Computed values

O dangling bond (backed by one Si) near the interface of SiO2 on Si0.75Ge0.25(001) strained to Si, distance from interface 1 into the amorphous SiO2: 5.4 Å by HSE (remark: one site in one model; a charge may be bound only by the small cell; has a partly filled orbital; this method missed its lab check) => 17O isotropic hyperfine interaction at the main spin-bearing atom, charge state 0 -22.2 MHz
complex of a Ga vacancy and 3 added H near the a-Al2O3/a-InGaZnO4 interface, distance from interface 1 into the amorphous InGaZnO4: 0.4 Å by HSE (remark: one site in one model; this method missed its lab check) => 17O isotropic hyperfine interaction at the main spin-bearing atom, charge state +4 -41.1 MHz
interstitial-type O defect near the boundary of non-crystalline HfO2 on non-crystalline In3GaZn2O8, layer: amorphous HfO2, distance from interface 1: 2.8 Å, bonded atoms: 3 Hf + 1 O (charge +2), 3 Hf (charge -2) by HSE (remark: one site in one model; the defect moves or rebonds away from this site; this method missed its lab check) => 17O isotropic hyperfine interaction at the main spin-bearing atom, charge state -1 -53.3 MHz
defect complex of Mg_In and H near the interface of amorphous HfO2 on amorphous In2O3, distance from interface 1 into the amorphous In2O3: 3.0 Å by HSE (remark: one site in one model; this method missed its lab check) => 17O isotropic hyperfine interaction at the main spin-bearing atom, charge state +1 -45.4 MHz
O dangling bond (backed by two Hf) near the interface of amorphous HfO2 on monolayer MoS2, distance from interface 1 into the amorphous HfO2: 1.2 Å by HSE06+D3(BJ) (remark: one site in one model; this method missed its lab check) => 17O isotropic hyperfine interaction at the main spin-bearing atom, charge state 0 -42.3 MHz